DFT results

Y3Sc2Al2N7 (R3m), -1.5% biaxial strain in (0001), no Poisson relaxation by GGA-PBE => mean distance to the nearest neighbour 2.242 Å, shortest distance from Y to its first shell of neighbours 2.348 Å, longest distance from Y to its first shell of neighbours 2.358 Å
HfVSe4 (Cmmm), +3% uniaxial strain along [100], other dimensions held by GGA-PBEsol => mean distance to the nearest neighbour 2.513 Å, shortest distance from Hf to its first shell of neighbours 2.580 Å, longest distance from Hf to its first shell of neighbours 2.764 Å
tungsten disulfide, freestanding sheet, in-plane εxx = εyy = +1% by GGA-PBEsol => mean distance to the nearest neighbour 2.412 Å, height between the outermost atoms 3.461 Å, shortest distance from W to its first shell of neighbours 2.388 Å, longest distance from W to its first shell of neighbours 2.766 Å
Sr2TiRuO6 (I4/m), -3.6% biaxial strain in (100), no Poisson relaxation by GGA-PBE => mean distance to the nearest neighbour 2.053 Å, shortest distance from O to its first shell of neighbours 1.893 Å, longest distance from O to its first shell of neighbours 1.955 Å
Pd5In3 (Pbam), +1% biaxial strain in (010), no Poisson relaxation by GGA-PBE => mean distance to the nearest neighbour 2.780 Å, shortest distance from Pd to its first shell of neighbours 2.737 Å, longest distance from Pd to its first shell of neighbours 3.405 Å
Al2AsSb (P3m1), -3% biaxial strain in the (0001) plane, other dimensions held by GGA-PBEsol => mean distance to the nearest neighbour 2.477 Å, shortest distance from Sb to its first shell of neighbours 2.566 Å, longest distance from Sb to its first shell of neighbours 2.630 Å
alpha-calcium fluoride, +2% biaxial strain in (001), no Poisson relaxation by GGA-PBEsol => mean distance to the nearest neighbour 2.381 Å, shortest distance from Ca to its first shell of neighbours 2.381 Å, longest distance from Ca to its first shell of neighbours 2.381 Å
InGaSSe (P3m1), +4.5% biaxial strain in the (0001) plane, other dimensions held by PBE+D3(BJ) => mean distance to the nearest neighbour 2.549 Å, shortest distance from Se to its first shell of neighbours 2.542 Å, longest distance from Se to its first shell of neighbours 2.651 Å